Computed values

formula & space group & system & method & result \\
\hline
Pb4S2SeTe & Pm & - & optB88-vdW & harmonic average of the effective mass of holes over crystal directions 0.252 m_e; G_VRH 14.26 GPa; Young's modulus E in the Hill approximation 37.24 GPa; Poisson's ratio (Hill) 0.306 \\
LaPt2B & P6222 & - & r2SCAN & D(E) averaged from about 0.4 eV below to about 0.4 eV above E_F 0.296 states/eV per atom \\
HfW2N3 & P-3m1 & pressure: 4 GPa & SCAN & calculated VBM–CBM gap 0.00 eV \\
Al4P3Sb & Cm & - & PBE & average volume per atom 23.1 Å³ per atom \\